Computed values

| crystal | system | theory | remark | result |
|---|---|---|---|---|
| the gas-phase silylation Ir(EtCp)(CO)2 + SiH4 → Ir(SiH3)(CO)2 + EtCpH | EtCpH: 1-ethylcyclopentadiene | r²SCAN-D4//ωB97X-D3(BJ) | not checked against measurements | transition-state enthalpy at 298 K (relative to the separated reactants, singlet path, step 2 of 2) 106.4 kJ/mol |
| amorphous In-Zn oxide (In:Zn = 2:1) | O atom (neighbours In at 2.10 Å (which has 3 O), In at 2.10 Å (5 O), In at 2.24 Å (6 O); 2.3 Å from the defect) at an O vacancy (charge 0; the missing O was bonded to 4 In; nearest metals In at 1.4 Å, In at 2.0 Å, In at 2.4 Å, In at 2.8 Å and Zn at 3.7 Å) | r²SCAN with a full core hole | such values missed their lab check; a learned potential made the glass | shift of the onset of the O K-edge absorption (relative to the same atom without the defect) -0.27 eV; shift of the centroid of the O K-edge absorption (relative to the same atom without the defect) 0.11 eV |